compound & space group & theory & result \\
\hline
TaAmAlO5 & C2/c & DFT (r2SCAN) & electron density-of-states effective mass 1.6 m₀; effective density of states in the conduction band at 300 K 5e+19 cm^-3; energy separation to the next conduction band of the same spin 0.12 eV; m*_DOS,h 33 m₀; effective valence band density of states (300 K) 4.7e+21 cm^-3; spacing between the uppermost valence band and the next one of like spin 0.06 eV \\
Ce3CdAlS7 & P63 & DFT (r2SCAN) & electron density-of-states effective mass 11 m₀; effective density of states in the conduction band at 300 K 9.6e+20 cm^-3; energy separation to the next conduction band of the same spin 0.00 eV; separation between Ec↑ and Ec↓ 0.60 eV; m*_DOS,h 20 m₀; effective valence band density of states (300 K) 2.3e+21 cm^-3 \\
C7H5Cl3O & P2_1/c & r2SCAN+rVV10 & electron density-of-states effective mass 6.4 m₀; effective density of states in the conduction band at 300 K 4e+20 cm^-3; energy separation to the next conduction band 0.00 eV; mh 17 m₀; m*_DOS,h 19 m₀; effective valence band density of states (300 K) 2e+21 cm^-3 \\
RbH2PO2 & Pnma & DFT (r2SCAN) & electron density-of-states effective mass 2.3 m₀; effective density of states in the conduction band at 300 K 8.5e+19 cm^-3; energy separation to the next conduction band 0.00 eV; mh 6.5 m₀; m*_DOS,h 13 m₀; effective valence band density of states (300 K) 1.2e+21 cm^-3 \\
Sc2Sr3O5Br2 & I4/mmm & r2SCAN+rVV10 & electron density-of-states effective mass 1.5 m₀; effective density of states in the conduction band at 300 K 4.6e+19 cm^-3; energy separation to the next conduction band 0.12 eV; mh 1.9 m₀; m*_DOS,h 3.5 m₀; effective valence band density of states (300 K) 1.6e+20 cm^-3 \\
HfSr3Ge2O9 & P-3m1 & DFT (r2SCAN) & electron density-of-states effective mass 0.34 m₀; effective density of states in the conduction band at 300 K 4.9e+18 cm^-3; energy separation to the next conduction band 2.18 eV; mh 1.9 m₀; m*_DOS,h 3.8 m₀; effective valence band density of states (300 K) 1.8e+20 cm^-3 \\
ZrAgHoS4 & Imma & DFT (r2SCAN) & electron density-of-states effective mass 0.42 m₀; effective density of states in the conduction band at 300 K 6.9e+18 cm^-3; energy separation to the next conduction band 0.24 eV; mh 0.57 m₀; m*_DOS,h 0.74 m₀; effective valence band density of states (300 K) 1.6e+19 cm^-3 \\
As2SeS2 & R-3m & r2SCAN+rVV10 & electron density-of-states effective mass 0.69 m₀; effective density of states in the conduction band at 300 K 1.4e+19 cm^-3; energy separation to the next conduction band 0.19 eV; mh 0.56 m₀; m*_DOS,h 2.4 m₀; effective valence band density of states (300 K) 9.5e+19 cm^-3 \\
FeSeO4F & P-1 & r2SCAN+U & electron density-of-states effective mass 14 m₀; effective density of states in the conduction band at 300 K 1.3e+21 cm^-3; energy separation to the next conduction band of the same spin 0.00 eV; mh 4.4 m₀; m*_DOS,h 4.0 m₀; effective valence band density of states (300 K) 2e+20 cm^-3 \\
SnRb2S3 & C2/m & r2SCAN+rVV10 & electron density-of-states effective mass 0.48 m₀; effective density of states in the conduction band at 300 K 8.3e+18 cm^-3; energy separation to the next conduction band 0.16 eV; mh 2.1 m₀; m*_DOS,h 7.2 m₀; effective valence band density of states (300 K) 4.9e+20 cm^-3 \\
SrSiO3 & Pna21 & DFT (r2SCAN) & electron density-of-states effective mass 0.52 m₀; effective density of states in the conduction band at 300 K 9.3e+18 cm^-3; energy separation to the next conduction band 1.02 eV; mh 11 m₀; m*_DOS,h 14 m₀; effective valence band density of states (300 K) 1.3e+21 cm^-3 \\
LiBa2Si3 & Fddd & DFT (r2SCAN) & electron density-of-states effective mass 1.7 m₀; effective density of states in the conduction band at 300 K 5.8e+19 cm^-3; energy separation to the next conduction band 0.00 eV; mh 2.1 m₀; m*_DOS,h 2.3 m₀; effective valence band density of states (300 K) 8.9e+19 cm^-3 \\